DFT results

Task: estimate the RPBE on rescaled rev-vdW-DF2 geometries result for inward diffusion of P at the Si-terminated hexagonal MoSi2(10-11) surface (θ_P = 1.4 atoms/nm², lowest surface minimum → lowest subsurface minimum ≤ 2.15 Å deep) (remark: not checked against measurements; the saddle leads to a state with a displaced host atom).
Answer: zero-point-exclusive overall barrier height 4.50 eV